Calculated properties

compound, symmetry, system, functional, remark, combined contribution of all indium atoms to the net spin magnetisation [electrons], combined contribution of all oxygen atoms to the net spin magnetisation [electrons], combined contribution of all zinc atoms to the net spin magnetisation [electrons]
bixbyite In2O3, Ia-3, "Zn on In's site, charge 0, spin 1/2, on the In site with 6 O at a mean 2.19 Å, about C2 symmetry", PBEsol on HSE06 geometries, "a lower, rearranged state exists", -0.01, 0.96, 0.05